First-principles data

t-Hf$_{0.5}$Zr$_{0.5}$O$_{2}$:Eu (P42/nmc) with 18.8% Eu on the cation sublattice and 4.69% charge-compensating V_O on the O sublattice, stress-free, one quasi-random Hf13Zr13Eu6O61 cell / r²SCAN+rVV10 (remark: this method missed its lab check; the polar phase is strongly distorted; a more distorted form of the stress-free polar phase is lower; the tetragonal cell is distorted, and is tetragonal only on average; nearer to cubic than to tetragonal) / total energy relative to the ferroelectric orthorhombic phase (Pca21): -86.9 meV per formula unit
antipolar orthorhombic (Pbca) Hf0.5Zr0.5O2 with Cr on 18.8% of the cation sites and compensating vacancies on 4.69% of the O sites, stress-free, one quasi-random Hf13Zr13Cr6O61 cell / r²SCAN+rVV10 (remark: not checked against measurements) / total energy relative to the ferroelectric orthorhombic phase (Pca21): 16.2 meV per formula unit
non-polar orthorhombic (Pbcn) HfO2 with Al on 3.12% of the cation sites, Y on 3.12% of the cation sites and compensating vacancies on 1.56% of the O sites, stress-free, one quasi-random Hf30AlYO63 cell / r²SCAN+rVV10 (remark: not checked against measurements) / total energy relative to the ferroelectric orthorhombic phase (Pca21): 62.3 meV per formula unit
tetragonal (P42/nmc) Hf0.5Zr0.5O2 with Tm on 12.5% of the cation sites and compensating vacancies on 3.12% of the O sites, stress-free, one quasi-random Hf14Zr14Tm4O62 cell / HSE06 on r²SCAN+rVV10 geometries (remark: the same calculation in r2SCAN+rVV10 missed its lab check) / total energy relative to the ferroelectric orthorhombic phase (Pca21): -11.3 meV per formula unit
monoclinic (P21/c) ZrO2 with Ba on 3.12% of the cation sites and Nb on 6.25% of the cation sites, stress-free, one quasi-random Zr29Nb2BaO64 cell / LDA (remark: not checked against measurements) / total energy relative to the ferroelectric orthorhombic phase (Pca21): -32.0 meV per formula unit
antipolar orthorhombic Pbca HfO$_{2}$ with cation fractions of 3.12% aluminum and 3.12% phosphorus, stress-free, one quasi-random Hf30AlPO64 cell / LDA (remark: not checked against measurements; a more distorted form of the stress-free polar phase is lower) / total energy relative to the ferroelectric orthorhombic phase (Pca21): -5.3 meV per formula unit
antipolar orthorhombic Pbca ZrO$_{2}$ with cation fractions of 3.12% silicon and 3.12% cerium, stress-free, one quasi-random Zr30SiCeO64 cell / GGA-PBEsol (remark: not checked against measurements) / total energy relative to the ferroelectric orthorhombic phase (Pca21): 4.8 meV per formula unit
monoclinic (P21/c) Hf0.5Zr0.5O2 with Sc on 9.38% of the cation sites and P on 9.38% of the cation sites, stress-free, one quasi-random Hf13Zr13Sc3P3O64 cell / r²SCAN+rVV10 (remark: not checked against measurements) / total energy relative to the ferroelectric orthorhombic phase (Pca21): -76.8 meV per formula unit
monoclinic (P21/c) HfO2 with Y on 12.5% of the cation sites and compensating vacancies on 3.12% of the O sites, with the dopants filling adjacent cation planes in turn, normal to the polar phase's b axis, stress-free, Hf28Y4O62 cell / LDA (remark: not checked against measurements) / total energy relative to the ferroelectric orthorhombic phase (Pca21): -14.6 meV per formula unit
t-Hf$_{0.75}$Zr$_{0.25}$O$_{2}$:Al (P42/nmc) with 6.25% Al on the cation sublattice and 1.56% charge-compensating V_O on the O sublattice, stress-free, one quasi-random Hf23Zr7Al2O63 cell / r²SCAN (remark: the same calculation in r2SCAN+rVV10 missed its lab check; the tetragonal cell is distorted, and is tetragonal only on average) / total energy relative to the ferroelectric orthorhombic phase (Pca21): 23.7 meV per formula unit
Hf$_{0.5}$Zr$_{0.5}$O$_{2}$ (tetragonal, P42/nmc) with 3.12% of the anions replaced by Se, stress-free, one quasi-random Hf16Zr16O62Se2 cell / HSE06 on r²SCAN+rVV10 geometries (remark: the same calculation in r2SCAN+rVV10 missed its lab check; the tetragonal cell is distorted, and is tetragonal only on average) / total energy relative to the ferroelectric orthorhombic phase (Pca21): 20.3 meV per formula unit
antipolar orthorhombic Pbca ZrO$_{2}$ with cation fractions of 3.12% silicon and 3.12% titanium, stress-free, one quasi-random Zr30SiTiO64 cell / GGA-PBEsol (remark: not checked against measurements; the polar phase is strongly distorted) / total energy relative to the ferroelectric orthorhombic phase (Pca21): 1.7 meV per formula unit
antipolar orthorhombic (Pbca) HfO2 with S on 3.12% of the anion sites, stress-free, Hf32O62S2 cell / r²SCAN (remark: not checked against measurements) / total energy relative to the ferroelectric orthorhombic phase (Pca21): -23.2 meV per formula unit
monoclinic (P21/c) HfO2 with La on 6.25% of the cation sites and H on 3.12% of the anion sites, stress-free, one quasi-random Hf30La2O62H2 cell / r²SCAN+rVV10 (remark: not checked against measurements) / total energy relative to the ferroelectric orthorhombic phase (Pca21): -15.1 meV per formula unit
monoclinic HfO$_{2}$, space group P21/c, with La on 3.12% and P on 3.12% of cation sites, stress-free, one quasi-random Hf30LaPO64 cell / r²SCAN (remark: not checked against measurements) / total energy relative to the ferroelectric orthorhombic phase (Pca21): -47.6 meV per formula unit
ZrO$_{2}$:Y,Ge (P21/c monoclinic), Y on 12.5% and Ge on 6.25% of cation sites, compensating vacancies on 3.12% of O sites, stress-free, one quasi-random Zr26Y4Ge2O62 cell / LDA (remark: not checked against measurements; the polar phase is strongly distorted) / total energy relative to the ferroelectric orthorhombic phase (Pca21): 0.8 meV per formula unit
antipolar orthorhombic (Pbca) ZrO2 with Ga on 9.38% of the cation sites and V on 9.38% of the cation sites, stress-free, one quasi-random Zr26Ga3V3O64 cell / r²SCAN (remark: not checked against measurements; the polar phase is strongly distorted) / total energy relative to the ferroelectric orthorhombic phase (Pca21): 56.4 meV per formula unit
antipolar orthorhombic (Pbca) ZrO2 with Se on 1.56% of the anion sites, stress-free, Zr32O63Se cell / LDA (remark: not checked against measurements) / total energy relative to the ferroelectric orthorhombic phase (Pca21): -15.3 meV per formula unit
antipolar orthorhombic Pbca HfO$_{2}$ with cation fractions of 6.25% calcium and 6.25% tungsten, stress-free, one quasi-random Hf28Ca2W2O64 cell / r²SCAN (remark: not checked against measurements) / total energy relative to the ferroelectric orthorhombic phase (Pca21): -13.3 meV per formula unit
P21/c monoclinic ZrO$_{2}$ in which S occupies 1.56% of the anion sites, stress-free, Zr32O63S cell / r²SCAN+rVV10 (remark: not checked against measurements) / total energy relative to the ferroelectric orthorhombic phase (Pca21): -38.0 meV per formula unit
tetragonal polymorph of Hf$_{0.5}$Zr$_{0.5}$O$_{2}$ (P42/nmc) with 3.12% of its cation sites taken by Ca and 3.12% by W, stress-free, one quasi-random Hf15Zr15CaWO64 cell / HSE06 on r²SCAN+rVV10 geometries (remark: the same calculation in r2SCAN+rVV10 missed its lab check) / total energy relative to the ferroelectric orthorhombic phase (Pca21): 33.7 meV per formula unit
monoclinic HfO$_{2}$, space group P21/c, with Ca on 6.25% and Nb on 12.5% of cation sites, stress-free, one quasi-random Hf26Nb4Ca2O64 cell / GGA-PBEsol (remark: not checked against measurements) / total energy relative to the ferroelectric orthorhombic phase (Pca21): -74.6 meV per formula unit
monoclinic Hf$_{0.5}$Zr$_{0.5}$O$_{2}$, space group P21/c, with Sc on 6.25% and P on 6.25% of cation sites, stress-free, one quasi-random Hf14Zr14Sc2P2O64 cell / HSE06 on r²SCAN+rVV10 geometries (remark: not checked against measurements) / total energy relative to the ferroelectric orthorhombic phase (Pca21): -83.4 meV per formula unit